Simulation summary

| formula | space group | theory | remark | net magnetic moment μ [μB/atom] |
|---|---|---|---|---|
| TaNSe | Pmmn | r²SCAN | - | 0.00 |
| Bi$_2$I$_3$Cl$_3$ | Fdd2 | r²SCAN+rVV10 | - | 0.00 |
| Nd$_2$CoNiGa$_2$ | Pmc2$_1$ | PBE | 4f moments left out | 0.00 |
| sodium holmium fluoride | P4/mmm | r²SCAN+rVV10 | 4f moments left out | 0.00 |
| Li$_3$CoCr$_2$O$_6$ | C2/m | r²SCAN+U | - | 0.00 |
| Y$_2$PuRu | P4/mmm | PBE | - | 0.00 |
| Co(IO$_3$)$_3$ | R3 | r²SCAN+rVV10 | - | 0.00 |
| Ti$_3$B$_4$N | R$\bar{3}$m | PBE | - | 0.00 |